Simulation summary

Formula & Space group & Method & Calculated density [g/cm3] & Energy above the lowest-energy combination of other phases [meV atom⁻¹] \\
\hline
Cs4Mn3V4O15 & R-3 & r2SCAN+U & 3.72 & 38 \\